[WC] Ga2Al2Se3S3 (space group P1), 1 + 1 superlattice: electron effective mass m* = 0.23 m_0
[PET-MAD-S 1.6 (machine-learned potential)] Al1 As1 In1 Sb1 (space group #25): formation energy = -0.3 eV/atom